Calculated properties

With r2SCAN+D3(BJ), we obtain for Zn₃Cd₃S₅Se [P3m1] an electron effective mass of 0.16 electron masses.